Computed values

Crystal & Symmetry & System & Theory & Result \\
\hline
HfNbO4 & P-4m2 & on the lattice of HfTiO4 & PBEsol & mean distance to the nearest neighbour 2.033 Å; mean distance from the Nb site to its 4 nearest neighbours 2.019 Å \\
PtPdSi2 & Pmc21, orthorhombic & uniaxial strain ∥ [001]: +2%, transverse dimensions constant & r²SCAN & mean distance to the nearest neighbour 2.438 Å; shortest distance from Pd to its first shell of neighbours 2.450 Å; longest distance from Pd to its first shell of neighbours 2.936 Å \\
CuNiCl4 & Cmmm, orthorhombic & constrained to the CuFeCl4 lattice & PBEsol & mean distance to the nearest neighbour 2.311 Å; mean distance from the Ni site to its 6 nearest neighbours 2.350 Å \\
Sc3GaO6 & R3, rhombohedral & constrained to the In3GaO6 lattice & PBE & mean distance to the nearest neighbour 2.078 Å; mean distance from the Sc site to its 6 nearest neighbours 2.192 Å \\
Sn3MgO4 & Amm2, orthorhombic & +1.6% biaxial strain parallel to (001), zero out-of-plane strain & PBE+D3(BJ) & mean distance to the nearest neighbour 2.126 Å; shortest distance from O to its first shell of neighbours 2.012 Å; longest distance from O to its first shell of neighbours 2.265 Å \\
In2SbP & P-4m2, tetragonal & constrained to the In2AsP lattice & PBE & mean distance to the nearest neighbour 2.587 Å; mean distance from the Sb site to its 4 nearest neighbours 2.726 Å \\
MoReS4 & - & freestanding sheet, in-plane εxx = εyy = +6% & r²SCAN & mean distance to the nearest neighbour 2.415 Å; height between the outermost atoms 2.938 Å; shortest distance from Mo to its first shell of neighbours 2.441 Å; longest distance from Mo to its first shell of neighbours 2.463 Å \\
CoNiGeSi & P21, monoclinic & uniaxial strain ∥ [010]: +3%, transverse dimensions constant & PBEsol & mean distance to the nearest neighbour 2.355 Å; shortest distance from Ge to its first shell of neighbours 2.374 Å; longest distance from Ge to its first shell of neighbours 2.865 Å \\
Mo2WN3 & P-6m2, hexagonal & constrained to the Mo2CrN3 lattice & PBEsol & mean distance to the nearest neighbour 2.103 Å; mean distance from the W site to its 6 nearest neighbours 2.099 Å \\
HfZrTiS6 & P3m1 & on the lattice of HfZrTiSe6 & PBE+D3(BJ) & mean distance to the nearest neighbour 2.534 Å; mean distance from the S site to its 3 nearest neighbours 2.534 Å \\
B5P3As2 & R3m & +3% uniaxial strain along [0001], other dimensions held & PBEsol & mean distance to the nearest neighbour 2.002 Å; shortest distance from P to its first shell of neighbours 1.986 Å; longest distance from P to its first shell of neighbours 2.007 Å \\
VSnSe4 & - & freestanding sheet & PBEsol & mean distance to the nearest neighbour 2.522 Å; height between the outermost atoms 3.120 Å; lattice constant a 3.476 Å; lattice constant b 6.578 Å; mean distance from the V site to its 6 nearest neighbours 2.494 Å \\
InGaSe2Te & R3m, rhombohedral & constrained to the AsGaSe2Te lattice & PBE+D3(BJ) & mean distance to the nearest neighbour 2.693 Å; mean distance from the In site to its 6 nearest neighbours 2.768 Å \\
RbAuC2N2 & R-3, rhombohedral & constrained to the KAuC2N2 lattice & PBE & mean distance to the nearest neighbour 1.596 Å; mean distance from the Rb site to its 6 nearest neighbours 2.941 Å \\
W2Mo2Se7Te & P3m1, trigonal & +3% biaxial strain parallel to (0001), zero out-of-plane strain & PBE+D3(BJ) & mean distance to the nearest neighbour 2.571 Å; shortest distance from W to its first shell of neighbours 2.562 Å; longest distance from W to its first shell of neighbours 2.563 Å \\
Ba4PbO5 & I4/mmm, tetragonal & constrained to the Ba4CaO5 lattice & PBE & mean distance to the nearest neighbour 2.683 Å; mean distance from the Pb site to its 2 nearest neighbours 2.640 Å \\